First-principles data

| formula | symmetry | method | result |
|---|---|---|---|
| Nb3TeSe8 | C2/m | r²SCAN+D3(BJ) | average distance between Te and its 4 nearest neighbours 2.700 Å; average distance between Nb and its 4 nearest neighbours 2.588 Å |
| Sc2RuNi | Fm-3m | r²SCAN | formation energy from the elements -0.6 eV atom⁻¹ |
| Rh5Pb3 | Cmmm | PET-OMat-S (machine-learned potential) | formation energy from the elements 0.1 eV atom⁻¹ |
| MgInZr8Cu2 | I4/mmm | r²SCAN | V/N 21 A^3/atom |